Calculated properties

At the HSEsol level, K2CsBr3 in I4/mmm, #139 shows a shear modulus (Hill average) of 6.93 GPa, a Young's modulus (Hill average) of 17.85 GPa, an elastic constant C11 of 22.70 GPa, an elastic constant C12 of 14.90 GPa, an elastic constant C13 of 4.51 GPa and an elastic constant C33 of 33.28 GPa.
At the SevenNet-0 (machine-learned potential) level, Cs5CuSb2 in R-3m shows a shear modulus (Hill average) of 7.55 GPa, a Young's modulus (Hill average) of 19.62 GPa, an elastic constant C11 of 24.07 GPa, an elastic constant C12 of 10.15 GPa, an elastic constant C13 of 11.64 GPa and an elastic constant C33 of 33.93 GPa.
At the PET-MAD-S 1.6 (machine-learned potential) level, Nb6Ta2Ti in C2/m, #12 shows a shear modulus (Hill average) of 19.67 GPa, a Young's modulus (Hill average) of 55.92 GPa, a Poisson's ratio (Hill average) of 0.421, a longitudinal speed of sound in a polycrystal of 3.831 km/s, a transverse speed of sound in a polycrystal of 1.413 km/s and an elastic Debye temperature of 181.8 K.
According to PET-OMat-S (machine-learned potential), PtSn2Ti6 in P-62m, #189 has a shear modulus (Hill average) of 47.42 GPa, a Young's modulus (Hill average) of 125.5 GPa, an elastic constant C11 of 190.8 GPa, an elastic constant C12 of 93.84 GPa, an elastic constant C13 of 97.49 GPa and an elastic constant C33 of 128.1 GPa.